Computed values

At the r2SCAN level, CuLaSTe in P2$_1$/c, #14 (+0.75% (010) biaxial strain) shows a longest La bond length in the first coordination shell of 3.669 angstrom and a relative change in the (010) interplanar spacing of -0.496 %.

According to PBE, Ag$_2$CdGeSe$_4$ in I-42m, #121 has a formation energy per atom of -0.31 eV/atom.

According to PBE+D3(BJ), VSSe in P3m1 (remark: doubtful) has an electronic DOS in a window of about ±0.2 eV centered on the Fermi energy of 0.652 states/eV per atom and a maximum site-projected spin moment of 0.470 μ_B.

According to EAM (force field), W7Mo in P-4m2 (+1.5% uniaxial strain along [110]) has an energy difference ΔE with respect to the unstrained lattice of 3.727 meV per atom and a tension-positive uniaxial stress of 4.830 GPa.

According to PBEsol, Hg5SSe2Te2 in R3m has a calculated E$_{gap}$ of 0.00 eV.

According to MACE-MPA-0 (machine-learned potential), Sn3C in R3m has a volume per atom of 23.9 Å³ per atom.

According to PBE, TiVCo2 in Pmm2 has a formation energy per atom of -0.22 eV/atom.

According to r2SCAN+rVV10, ordered Zr$_{0.5}$Hf$_{0.5}$O$_2$ in I-4m2, #119 (fixed ZrTiO$_4$ cell) (remark: doubtful) has a m$_h$* (harmonic average over directions) of 2.458 m_e.